When Mg on Hf's site next to Mg on Hf's site in monoclinic HfO2 in P21/c is calculated with HSE06 (remark: the host may rearrange around Mg_Hf–Mg_Hf(-1)), the pair binding energy for Mg_Hf⁻¹ + Mg_Hf⁰ ⇌ (Mg_Hf-Mg_Hf)⁻¹ (positive if bound) is 1.17 eV.